Simulation summary

## WHf2B2 (P4/mbm, No. 127)
r2SCAN meta-GGA results
phonon contribution to the basal-plane electrical resistivity at 300 K: 19.96 μΩ cm
phonon-limited resistivity along the c axis at 300 K: 9.316 μΩ cm
e-ph coupling constant: 0.360
electronic mean free path ℓ at 300 K: 8.318 nm

## AlNi4La (Cmmm, No. 65)
PET-OMat-S (machine-learned potential) results
volume per atom: 14.9 A^3/atom

## B11 AgTi, under +2.4% shear between [100] and [001]
HSE06 hybrid DFT results
density of states within about 0.2 eV of the Fermi energy: 0.306 states/eV per atom
average vF: 4.261 10⁵ m/s
ΔE vs. the undeformed cell: 1.850 meV/atom
shear stress: 1.397 GPa

## Ga4N3P (P3m1)
HSE06 hybrid DFT results
frequency of the lowest Γ-point optical mode (negative values denote imaginary frequencies): 74.74 cm-1